According to r2SCAN+U+rVV10, C8H16CoO12 (#2) has an electron occupation of the 2p subshell per oxygen atom of 4.9 and a centre of gravity of the occupied O 2p states with respect to the top of the valence band of -5.14 eV.

At the r2SCAN meta-GGA level, Au1 Ca1 In1 Y1 (#99) shows an electron occupation of the 4d subshell per yttrium atom of 2.1, a band center ε_4d − EF of occupied Y states of -2.41 eV, an electron occupation of the 5d subshell per gold atom of 9.7, a band center ε_5d − EF of occupied Au states of -4.85 eV, an electron occupation of the 5s subshell per indium atom of 1.4 and a band center ε_5s − EF of occupied In states of -5.35 eV.